| Crystal | Space group | Method | Remark | Formation energy [eV/atom] |
|---|---|---|---|---|
| Ni4TiMg | F-43m | RPA@r2SCAN | - | -0.3 |
| CdBa2Br6 | P-31m | mBEEF | doubtful: it includes the strain energy of another functional's geometry | -2.0 |